First-principles data

With r2SCAN, we obtain for hexagonal Mn₆PbSn (112̄0) (P6̄m2) a work function of 3.96 eV.